Calculated properties

K2NpTa3O12 (#166)
functional: DFT-r2SCAN
average Bader volume per K atom: 23.9 Å³
average Bader volume per Np atom: 13.2 Å³
average Bader volume per Ta atom: 9.0 Å³
average Bader volume per O atom: 16.2 Å³

Ba2SrYSe4 (#10)
functional: r2SCAN+rVV10
average Bader volume per Ba atom: 28.1 Å³
average Bader volume per Sr atom: 19.1 Å³
average Bader volume per Y atom: 16.8 Å³
average Bader volume per Se atom: 38.3 Å³

Ta5Mn24 (#217)
functional: DFT-r2SCAN
average Bader volume per Ta atom: 16.5 Å³
average Bader volume per Mn atom: 13.7 Å³

TaVIr2 (#123)
functional: DFT-r2SCAN
average Bader volume per Ta atom: 13.0 Å³
average Bader volume per V atom: 8.8 Å³
average Bader volume per Ir atom: 18.6 Å³

Sc6RhSn2 (#189)
functional: DFT-r2SCAN
average Bader volume per Sc atom: 13.9 Å³
average Bader volume per Rh atom: 38.2 Å³
average Bader volume per Sn atom: 40.1 Å³

Ta5NbMn4 (#123)
functional: DFT-r2SCAN
average Bader volume per Ta atom: 15.4 Å³
average Bader volume per Nb atom: 16.6 Å³
average Bader volume per Mn atom: 14.0 Å³

Ni2FeSnO6 (#146)
functional: r2SCAN+U
average Bader volume per Ni atom: 8.2 Å³
average Bader volume per Fe atom: 7.9 Å³
average Bader volume per Sn atom: 10.1 Å³
average Bader volume per O atom: 11.5 Å³

SrSnS2 (#14)
functional: r2SCAN+rVV10
average Bader volume per Sr atom: 19.0 Å³
average Bader volume per Sn atom: 24.7 Å³
average Bader volume per S atom: 30.2 Å³

WNi3Pt12 (P4/mmm)
functional: DFT-r2SCAN
average Bader volume per W atom: 12.2 Å³
average Bader volume per Ni atom: 10.1 Å³
average Bader volume per Pt atom: 15.9 Å³

VCu5Al2 (P4/mmm)
functional: DFT-r2SCAN
average Bader volume per V atom: 10.8 Å³
average Bader volume per Cu atom: 14.8 Å³
average Bader volume per Al atom: 8.0 Å³

Co2CrGe (#123)
functional: DFT-r2SCAN
average Bader volume per Co atom: 11.6 Å³
average Bader volume per Cr atom: 9.9 Å³
average Bader volume per Ge atom: 13.1 Å³

AuAlTe2 (Cc)
functional: r2SCAN+rVV10
average Bader volume per Au atom: 28.5 Å³
average Bader volume per Al atom: 7.7 Å³
average Bader volume per Te atom: 41.8 Å³